First-principles data

When B7P2As3Sb2 (R3m) is calculated with PET-OMAD-S+D3(BJ) (machine-learned potential), the C44 is 82.60 GPa, the Hill-averaged Poisson ratio is 0.212, the Vickers hardness HV from an empirical formula is 14.49 GPa, the longitudinal wave velocity of the polycrystalline aggregate is 7.112 km/s, the transverse elastic wave velocity in the polycrystal is 4.297 km/s and the θD from the mean sound velocity is 589.2 K.

When KCoTe₂ (R3m) is calculated with GGA-PBEsol, the C44 is 20.19 GPa, the Hill-averaged Poisson ratio is 0.266, the longitudinal wave velocity of the polycrystalline aggregate is 3.731 km/s, the transverse elastic wave velocity in the polycrystal is 2.107 km/s and the θD from the mean sound velocity is 236.9 K.